DFT results

formula	space group	case	theory	remark	result
sapphire (Al2O3)	-	Ga substitutional on Al complexed with a Ca substitutional on Al, charge 0, spin 1/2, about C1 symmetry, nucleus: O with 4 Al at 1.86 to 1.99 Å, 2.56 Å from the atom with the most spin	HSE06 hybrid DFT	-	site-projected net spin of p character (PAW sphere) 0.033 electrons
breaking of the Si–H bond in Si(OH)3-H by aqueous NH2O⁻	-	3 further explicit waters, etchant at 1 mol/L, associative path	LC-ωPBE-D3(BJ)/SMD//B3LYP-D4	this method missed its lab check	free energy of activation ΔG_act (25 °C, max. rise from reactants or any prior minimum) 70.4 kJ mol⁻¹; log10 of the Eyring rate constant per bond (s⁻¹) at 25 °C and 1 M etchant 0.5
Zn–S oxidation by H2O2(aq) in ZnS modeled as the Zn(OH)(H2O)2-SH cluster	-	3 further explicit waters, etchant at 1 mol/L, an alternative to the lowest path found, multistep oxidation	ωB97M-V/C-PCM//B3LYP-D4	this method missed its lab check; probably too high, as this functional overestimates saddles with a long O-O bond; the metal has fewer neighbors than in many solids, so may react far more easily than its film; the metal may hold too few waters; ωB97M-V's barriers on metals are below measured ones	free energy of activation ΔG_act (25 °C, max. rise from reactants or any prior minimum) 130.1 kJ mol⁻¹
a-Ga-Zn-O (cation ratio Ga:Zn = 1:2)	-	O atom (neighbours Zn at 1.86 Å (which has 2 O), Zn at 1.90 Å (4 O), Zn at 2.05 Å (4 O), Zn at 2.10 Å (4 O); 2.67 Å from the defect) at an O vacancy (charge 0; the missing O was bonded to 1 Ga and 3 Zn; nearest metals Zn at 1.4 Å, Ga at 1.7 Å, Zn at 2.5 Å, Zn at 2.7 Å and Zn at 2.8 Å)	HSE06 on r²SCAN geometries	such values missed their lab check; a learned potential made the glass	nuclear quadrupole coupling constant C_Q of ¹⁷O -2.66 MHz; electric-field-gradient (EFG) asymmetry η 0.67
cubic Y2O3	Ia-3, #206	N substitutional on O complexed with a N substitutional on O, charge +3, spin 1/2, about C1 symmetry, nucleus: Y with 5 O at 2.15 to 2.31 Å and 1 N at 2.62 Å, 3.35 Å from the atom with the most spin	r²SCAN on HSE06 geometries	-	∫(ρ↑ − ρ↓) dV over the atom's Voronoi cell 0.014 electrons
amorphous In-Ga-Zn oxide (In:Ga:Zn = 3:1:1)	-	Ga atom (bonded to 4 O at 1.82 to 2.00 Å), defect-free, quenched sample 5	r2SCAN meta-GGA	such values missed their lab check; a learned potential made the glass	nuclear quadrupole coupling constant C_Q of ⁷¹Ga 24.3 MHz; electric-field-gradient (EFG) asymmetry η 0.84
Ge	-	In on a lattice site complexed with In on a lattice site, net spin 0 μB at charge 0 and 1 μB at charge -1	HSE06 hybrid DFT	the pair isn't bound at some charges; such energies were too low in their lab check	photon energy of vertical emission on electron capture at charge 0, if radiative 0.34 eV; vertical photoionisation energy for electron release from charge state -1 0.62 eV; vertical PL energy, valence band hole captured by the defect at q = -1 0.17 eV; vertical valence-band-to-defect transition energy, initial charge 0 0.45 eV
GaN	-	Mn substitutional on Ga complexed with a Mg substitutional on Ga, charge -1, spin 2, about Cs symmetry, nucleus: Ga with 4 N at 1.92 to 1.96 Å, 3.21 Å from the atom with the most spin, mean of 2 alike	DD-PBE0 on HSE06 geometries	the isotropic part lacks core polarization	A_iso(⁶⁹Ga) 11.3 MHz; dipolar hyperfine coupling T(⁶⁹Ga) (A∥ = A_iso + 2T) 0.74 MHz
3C-SiC	F-43m, #216	Mn substitutional on Si, 3C polytype, charge -1, spin 2, about Cs symmetry, nucleus: Mn with 4 C at 2.01 to 2.02 Å, part of the defect and with the most spin	r²SCAN on HSE06 geometries	-	∫(ρ↑ − ρ↓) dV over the atom's Voronoi cell 3.528 electrons
splitting of the Si–Si linkage in SiH(SiH3)(OH)-SiH3 (a molecular model of silicon) by the combined action of HF and H3O⁺ in water	-	3 further explicit waters, etchant at 1 mol/L, its parts already together, associative path	ωB97M-V/SMD//B3LYP-D4	this method missed its lab check	electronic energy of the post-reactive complex measured from the reactants at infinite separation -151.9 kJ mol⁻¹
monoclinic HfO2	P2_1/c, #14	interstitial F complexed with a Nb substitutional on Hf, charge -1, spin 1/2, about C1 symmetry, nucleus: O with 1 Nb at 2.04 Å, 2 Hf at 2.09 to 2.15 Å and 1 F at 2.26 Å, 2.04 Å from the atom with the most spin	r²SCAN on HSE06 geometries	in a test radical the isotropic part was over 25% off the all-electron value	isotropic ¹⁷O hyperfine constant A_iso -0.84 MHz; anisotropic ¹⁷O hyperfine coupling constant b (A∥ = a + 2b) -4.46 MHz
shorted Hf0.5Zr0.5O2-based FeCAP (Pca21 phase, (111) orientation) with Pt(111) electrodes	-	6 cation planes thick, ordered alloy, fcc Pt strained to fit the film, abrupt single-domain model, polarization counted from cubic fluorite, with Ta in place of all the outermost cations and 1/2 O added for each outermost cation at its top interface, at the top electrode	RPBE on r²SCAN+rVV10 geometries	the same calculation in r2SCAN+rVV10 missed its lab check; an electrode reconstructed; includes any change in the interface's bonding	change in electron barrier height on polarisation reversal (pointing away from the electrode minus towards it) -0.22 eV